DFT results

According to PBEsol+DMFT, tetragonal dimanganese arsenide [P4/nmm] has a largest local d moment surviving at long times in the paramagnet of 3.658 μB and a maximum instantaneous local moment of a d shell of 3.786 μB.
At the PBEsol+DMFT level, VZrTa2Ge2 [I4mm] shows a largest local d moment surviving at long times in the paramagnet of 0.885 μB, a maximum instantaneous local moment of a d shell of 2.112 μB and a quasiparticle mass enhancement of 1.498.